Calculated properties

Ga3Ru2Ni (P4/mmm, no. 123) | DFT (r2SCAN) | 3d-projected electron count per Ni site in the occupied bands: 8.9 | normalized first moment of the occupied Ni 3d projected density of states about EF: -2.02 eV | 4d-projected electron count per Ru site in the occupied bands: 7.5 | normalized first moment of the occupied Ru 4d projected density of states about EF: -2.13 eV | 4s-projected electron count per Ga site in the occupied bands: 1.0 | normalized first moment of the occupied Ga 4s projected density of states about EF: -7.60 eV
Zn9Ni6LaCa2 (P6/mmm, no. 191) | DFT (r2SCAN) | Re(ε) at 633 nm: -3.7 | Im(ε) at 633 nm: 17
TiMnRb2S4 (Fddd, no. 70) | r2SCAN+rVV10 | formation energy from the elements: -1.5 eV/atom
Ru2ErSi2 (I4/mmm, no. 139) | DFT (r2SCAN) | unscreened Drude plasma energy: 4.72 eV | lowest of the three principal unscreened plasma energies: 4.28 eV | lowest plasmon energy: 18.41 eV | absorptance averaged over the solar spectrum in the opaque limit: 48 % | luminous transmittance T_lum for a 10 nm thin film: 30 % | width of the hyperbolic frequency range: 0.00 eV
AlIn4Hf5 (P4/mmm, no. 123) | DFT (r2SCAN) | calculated VBM–CBM gap: 0.0 eV
HfB (hafnium monoboride) (Cmcm, no. 63) | DFT (r2SCAN) | plasma energy: 5.14 eV | root-mean-square Fermi velocity: 5.80 ×10⁵ m/s | electrical resistivity times electron MFP: 11.2 ×10⁻¹⁶ Ω m² | lowest plasma frequency ωp: 3.61 eV | largest principal value of ωp: 6.98 eV | ρλ along the most favorable axis: 6.17 ×10⁻¹⁶ Ω m²
AlAu4La (Cmmm, no. 65) | DFT (r2SCAN) | density of states at the Fermi energy including spin-orbit interaction: 0.43 per eV per atom
SnRh5Si (P4/mmm, no. 123) | DFT (r2SCAN) | calculated band gap in the presence of spin-orbit coupling: 0.00 eV
InAu4Sc2Ca (R-3m, no. 166) | DFT (r2SCAN) | density of states at the Fermi energy including spin-orbit interaction: 0.31 per eV per atom
Ga4AuPdY2 (Amm2, no. 38) | DFT (r2SCAN) | density of states at the Fermi energy including spin-orbit interaction: 0.25 per eV per atom
ScLaBaO4 (I4mm, no. 107) | DFT (r2SCAN) | r2SCAN band gap without spin-orbit coupling: 3.38 eV
Sb2F7 (P21/m, no. 11) | r2SCAN+rVV10 | C44: 16.8 GPa | C55: 8.0 GPa | C66: 8.5 GPa | C15: 0.2 GPa | C25: 1.3 GPa | C35: 1.1 GPa
Ru6ScAs4 (P-6m2, no. 187) | DFT (r2SCAN) | DOS at EF: 0.44 per eV per atom
RuSc2C2 (P4/mbm, no. 127) | DFT (r2SCAN) | orbital-resolved DOS at EF for Sc 3d (eV⁻¹ per Sc atom): 0.20 | orbital-resolved DOS at EF for Ru 4d (eV⁻¹ per Ru atom): 0.45 | orbital-resolved DOS at EF for C 2p (eV⁻¹ per C atom): 0.078
SnSc6S4 (Cmcm, no. 63) | DFT (r2SCAN) | orbital-resolved DOS at EF for Sc 3d (eV⁻¹ per Sc atom): 0.82 | orbital-resolved DOS at EF for Sn 5s (eV⁻¹ per Sn atom): 0.013 | orbital-resolved DOS at EF for Sn 5p (eV⁻¹ per Sn atom): 0.30 | orbital-resolved DOS at EF for S 3p (eV⁻¹ per S atom): 0.043
RuCdRbBr6 (C2, no. 5) | r2SCAN+rVV10 shifted to the HSE06 gap | refractive index n (λ → ∞): 1.96 | electronic contribution to the dielectric constant: 3.83 | real part of the complex refractive index at 589 nm: 2.23 | Δn(λ → ∞): 0.087 | birefringence value (Δn) at λ = 589 nm: 0.515 | threshold energy for direct absorption of 1 per micrometer: 2.00 eV
C14H26N2O10 (P1, no. 1) | r2SCAN+rVV10 shifted to the HSE06 gap | refractive index n (λ → ∞): 1.58 | electronic contribution to the dielectric constant: 2.50 | real part of the complex refractive index at 589 nm: 1.59 | Δn(λ → ∞): 0.125 | birefringence value (Δn) at λ = 589 nm: 0.131 | Abbe coefficient: 68
ZnMg23Y6 (Fm-3m, no. 225) | DFT (r2SCAN) | plasma energy: 2.63 eV | root-mean-square Fermi velocity: 3.34 ×10⁵ m/s | electrical resistivity times electron MFP: 25.8 ×10⁻¹⁶ Ω m²
Ag2IrLiH6 (P-3m1, no. 164) | DFT (r2SCAN) | shortest Ir–H bond length: 1.68 Å | shortest Ag–H bond length: 1.94 Å | shortest Li–H bond length: 1.99 Å
CsAgFe2I8 (P-3) | r2SCAN+U+rVV10 | ab-plane effective electron mass: 12 m₀ | electron effective mass me* along the c direction: 6.8 m₀
Pt2ZnGa2 (P-3m1) | DFT (r2SCAN) | K0: 155 GPa
AlAg6Mg (P-6m2, no. 187) | DFT (r2SCAN) | plasma energy: 7.13 eV | root-mean-square Fermi velocity: 10.7 ×10⁵ m/s | electrical resistivity times electron MFP: 11.3 ×10⁻¹⁶ Ω m² | lowest plasma frequency ωp: 6.60 eV | largest principal value of ωp: 8.08 eV | ρλ along the most favorable axis: 8.92 ×10⁻¹⁶ Ω m²
PtNi2Sc2 (P4/mbm, no. 127) | DFT (r2SCAN) | resistivity × MFP, worst axis: 13.9 ×10⁻¹⁶ Ω m²
BaAgCrSe3 (P21/m) | DFT (r2SCAN) | shear modulus of elasticity: 25.3 GPa | modulus of elasticity: 65.1 GPa | Poisson coefficient: 0.29 | ρ: 6.10 g/cm^3 | hydrostatic bulk modulus: 50.5 GPa | universal anisotropic index: 0.99
K3UCl7 (Cm) | hybrid DFT (HSE06) | calculated VBM–CBM gap: 3.2 eV
As2Se3 (arsenic selenide) (R-3m, no. 166) | r2SCAN+rVV10 | Vzz(As): 0.23 ×10²¹ V/m² | asymmetry parameter η of the As EFG tensor: 0.00 | As quadrupolar coupling magnitude: 1.75 MHz | highest zero-field quadrupole resonance frequency of the As nuclei: 0.876 MHz
SnNbO4 (Cm), 119Sn Mössbauer spectrum | DFT (r2SCAN) | average isomer shift relative to CaSnO3 or SnO2: 1.95 mm/s
In7Pd4Ca3 (C2/m, no. 12) | DFT (r2SCAN) | atomic volume: 22 Å³ per atom
C10H22N4S2 (P21/c, no. 14) | r2SCAN+rVV10 | shortest C–H bond length: 1.09 Å | shortest C–N bond length: 1.18 Å | shortest C–S bond length: 1.63 Å
Zn2BaSi2O7 (Cmcm, no. 63) | DFT (r2SCAN) | C44: 29.0 GPa | C55: 53.9 GPa | C66: 27.9 GPa
Ni5YSi2 (Immm, no. 71) | DFT (r2SCAN) | interband contribution to ε2 at 3 eV: 9.5 | interband contribution to ε2 at 5 eV: 6.9
TaCuO3F (P-1, no. 2) | r2SCAN+U | calculated VBM–CBM gap: 2.6 eV